(100) Cs2MgSnTe4 surface (I-42m, no. 121), 9.0 Å film | PBEsol+D3(BJ) (remark: doubtful: it includes the strain energy of another functional's geometry) | surface formation energy 0.39 J m⁻²
(100) CeOsSi3 surface (I4mm, no. 107), 6.2 Å film | PET-OMat-S (machine-learned potential) | surface formation energy 1.39 J m⁻²
(110) Zr5Se4 surface (I4/m, no. 87), 14.6 Å film | r²SCAN | surface formation energy 0.56 J m⁻²
(100) HfPt2Cu surface (Pmmn, no. 59), 9.1 Å film | DFT-LDA (remark: doubtful: it includes the strain energy of another functional's geometry) | surface formation energy 2.36 J m⁻²